DFT results

1. gas-phase electron-impact dissociative ionization AlOI + e⁻ → I⁺ + AlO + 2e⁻: ωB97M-V//ωB97X-D3(BJ) (remark: not checked against measurements) reaction threshold energy from thermochemistry at 0 K 13.19 eV
2. formation of the IrOF2⁺/O⁻ ion pair in electron collisions with free IrO2F2 molecules: ωB97M-V//ωB97X-D3(BJ) (remark: not checked against measurements) reaction threshold energy from thermochemistry at 0 K 11.96 eV
3. formation of the SiClBrI⁺/F⁻ ion pair in electron collisions with free SiFClBrI molecules: ωB97M-V//ωB97X-D3(BJ) (remark: not checked against measurements) reaction threshold energy from thermochemistry at 0 K 10.55 eV
4. dissociative electron capture by gaseous SnHI to give SnH⁻ and atomic iodine: ωB97M-V//ωB97X-D3(BJ) (remark: not checked against measurements) reaction threshold energy from thermochemistry at 0 K 1.50 eV
5. gas-phase ion-pair formation e⁻ + Si(O)HMe → Si(O)Me⁺ + H⁻ + e⁻: r2SCAN-D4//ωB97X-D3(BJ) (remark: not checked against measurements) reaction threshold energy from thermochemistry at 0 K 10.99 eV
6. gas-phase ion-pair formation e⁻ + Mg(OH)(OtBu) → Mg(OtBu)⁺ (rearranged) + OH⁻ + e⁻: B2GP-PLYP-D3(BJ)//ωB97X-D3(BJ) (remark: not checked against measurements) reaction threshold energy from thermochemistry at 0 K 9.98 eV
7. gas-phase dissociative ionization e⁻ + TiF(NMe2) → TiF⁺ + NMe2 + 2 e⁻: r2SCAN-D4//ωB97X-D3(BJ) (remark: not checked against measurements) reaction threshold energy from thermochemistry at 0 K 10.62 eV
8. the gas-phase dissociative electron attachment e⁻ + TiCl3(OtBu) → TiCl2(OtBu)⁻ + Cl: B2GP-PLYP-D3(BJ)//ωB97X-D3(BJ) (remark: not checked against measurements) reaction threshold energy from thermochemistry at 0 K 3.01 eV
9. the gas-phase dissociative electron attachment e⁻ + GeClI2 → GeClI⁻ + I: CCSD(T)//ωB97X-D3(BJ) (remark: not checked against measurements) reaction threshold energy from thermochemistry at 0 K -0.82 eV
10. the gas-phase dissociative electron attachment e⁻ + ZrHCl3 → ZrHCl2⁻ + Cl: CCSD(T)//ωB97X-D3(BJ) (remark: not checked against measurements; a ground state's spin is unsure) reaction threshold energy from thermochemistry at 0 K 3.82 eV
11. the gas-phase dissociative electron attachment e⁻ + ZrF(OH) → Zr(OH)⁻ + F: CCSD(T)//ωB97X-D3(BJ) (remark: not checked against measurements; a ground state's spin is unsure) reaction threshold energy from thermochemistry at 0 K 6.09 eV
12. gas-phase dissociative electron attachment e⁻ + Nb(NMe2)4 → Nb(NMe2)3⁻ + NMe2: PBE0-D3(BJ)//ωB97X-D3(BJ) (remark: not checked against measurements; a ground state's spin is unsure) reaction threshold energy from thermochemistry at 0 K 3.18 eV
13. gas-phase dissociative ionization e⁻ + CF2=CFCH=CH2 → CF2CFCHCH + H⁺ + 2 e⁻, parent molecule: 1,1,2-trifluoro-1,3-butadiene: ωB97M-V//ωB97X-D3(BJ) reaction threshold energy from thermochemistry at 0 K 18.28 eV
14. gas-phase electron-impact dissociative ionization AsClBr + e⁻ → Br⁺ + AsCl + 2e⁻: B2GP-PLYP-D3(BJ)//ωB97X-D3(BJ) (remark: not checked against measurements) reaction threshold energy from thermochemistry at 0 K 14.26 eV
15. gas-phase dissociative electron attachment e⁻ + SiH(OMe)2 → SiH(OMe)⁻ + OCH3: PBE0-D3(BJ)//ωB97X-D3(BJ) (remark: not checked against measurements) reaction threshold energy from thermochemistry at 0 K 2.78 eV
16. gas-phase dissociative electron attachment e⁻ + SiMe2(vinyl) → SiMe(vinyl)⁻ + CH3: r2SCAN-D4//ωB97X-D3(BJ) (remark: not checked against measurements) reaction threshold energy from thermochemistry at 0 K 1.76 eV